Calculated properties

| Crystal | Case | Theory | Remark | Result |
|---|---|---|---|---|
| chlorine substituting for oxygen in amorphous indium gallium zinc oxide (In:Ga:Zn = 10:1:1) | in place of an O atom that had three In neighbors at 2.01, 2.12 and 2.14 Å, Fermi level at the bottom of the conduction band, with 1/2 Cl2 and 1/2 O2 as references | HSE06 | a learned potential made the glass; not checked against measurements; one site in one model | defect formation energy E^f[X^q] for q = +1 1.19 eV; defect formation energy E^f[X^q] for q = -1 2.81 eV |
| CH3CC adsorbed on the Ni (111) facet | - | RPBE//rev-vdW-DF2 | the same calculation in rev-vdW-DF2 missed its lab check | formation energy w.r.t. CH4(g) + H2(g) 3.98 eV |
| CH2C(CH)CH2_ad on N-term. ε-TaN(10-11) | - | rev-vdW-DF2 | this method missed its lab check | formation energy w.r.t. CH4(g) + H2(g) 2.54 eV |
| Zr(N(CH3)2)2Cp adsorbed on Si-terminated ZrSi2(021) (axes c < a < b) | - | optB88-vdW//rev-vdW-DF2 | the same calculation in rev-vdW-DF2 missed its lab check | E_form using solid Zr and CH4, NH3 and H2 gases as references 4.99 eV |
| hole-induced peroxide defect (self-trapped holes, net charge +2) in amorphous In-Ga-Zn oxide of atomic ratio In:Ga:Zn = 5:1:3 | on atoms within a few Å of an O site at the top of the valence band, originally bonded to Zn at 1.95 Å, Zn at 2.05 Å, In at 2.15 Å, In at 2.19 Å, Fermi level at the conduction band minimum, against the perfect film | HISS | a learned potential made the glass; not checked against measurements, and a related check on crystals missed; one site in one model | defect formation energy E^f[X^q] for q = +2 3.77 eV |
| CH2(ads) on RuAl(100) (Al-term., 5.6 CH3/nm² preadsorbed) | cell cross-section 1.07 nm^2 | RPBE//rev-vdW-DF2 | the same calculation in rev-vdW-DF2 missed its lab check on clean surfaces | formation energy w.r.t. CH4(g) + H2(g) 1.93 eV; coverage-induced change in adsorption energy from the clean surface (positive if weaker) 0.60 eV |
| vacant O site near the interface of SiO2 on Si3N4 | z = 2.6 Å into a-SiO2 (z = 0 at interface 2), bonding neighbors: 2 Si, EF = 0 at the a-Si3N4 VBM, O2 molecules as chemical potential reference | HSE06 | one site in one model; not converged with the cell's size; not checked against measurements | E^f (q = +2) 3.22 eV |
| interstitial H near the interface of GeO2 on Ge(001) | 3.7 Å into the amorphous GeO2 from interface 1, bonded to 1 O at charge +1, bonded to 1 O at charge -1, Fermi level at the VBM of Ge, against H2 molecules | r2SCAN | one site in one model; not checked against measurements | E^f (q = +1) 0.34 eV |
| CH2CHC adsorbed on the Ir (111) facet | - | RPBE//rev-vdW-DF2 | the same calculation in rev-vdW-DF2 missed its lab check | formation energy w.r.t. CH4(g) + H2(g) 3.44 eV |
| chlorine substituting for oxygen in amorphous gallium zinc oxide with Ga:Zn = 2:1 | in place of an O atom that had three Ga neighbors at 1.84, 1.86 and 1.87 Å, Fermi level at the bottom of the conduction band, with 1/2 Cl2 and 1/2 O2 as references | HISS | a learned potential made the glass; not checked against measurements; one site in one model; the ion has left its site, so it's more like an interstitial near a neutral vacancy | defect formation energy E^f[X^q] for q = -1 2.55 eV |
| SiH3SiH2 adsorbed on Si-terminated C54-TiSi2(111) precovered with 3.7 N(CH3)2 per nm² | 1.36 nm² cell | optB88-vdW//rev-vdW-DF2 | the same calculation in rev-vdW-DF2 missed its lab check on clean surfaces | formation energy w.r.t. SiH4(g) + H2(g) -0.15 eV; coverage-induced change in adsorption energy from the clean surface (positive if weaker) 0.33 eV |
| adsorbed CH3CH2CHC on Si-terminated NbSi2(10-12) | - | rev-vdW-DF2 | this method missed its lab check | formation energy w.r.t. CH4(g) + H2(g) 2.81 eV |
| SiCl2CH3/HfSi(210) adsorption system (Si-terminated surface, crystal axes chosen so that b < c < a) | - | optB88-vdW//rev-vdW-DF2 | the same calculation in rev-vdW-DF2 missed its lab check | formation energy w.r.t. CH4(g) + SiH4(g) + HCl(g) + H2(g) -3.28 eV |
| an O vacancy near the interface of amorphous SiO2 on amorphous InGaZnO4 | 5.4 Å into the amorphous InGaZnO4 from interface 1, at a site bonded to 2 Ga + 1 In + 1 Zn, Fermi level at the VBM of amorphous InGaZnO4, against O2 molecules | HISS | one site in one model; not checked against measurements | E^f (q = 0) 4.64 eV |
| surface-bound SiH3SiH on IrSi (011) in the b < a < c axis setting, Si-terminated | - | r2SCAN+rVV10//rev-vdW-DF2 | the same calculation in rev-vdW-DF2 missed its lab check; some starts fell apart, so it may be short-lived | formation energy w.r.t. SiH4(g) + H2(g) -1.62 eV |
| Cp adsorbed on Rh(211) | - | r2SCAN+rVV10//rev-vdW-DF2 | the same calculation in rev-vdW-DF2 missed its lab check; the slab's lower magnetic state isn't used | formation energy w.r.t. CH4(g) + H2(g) 3.93 eV |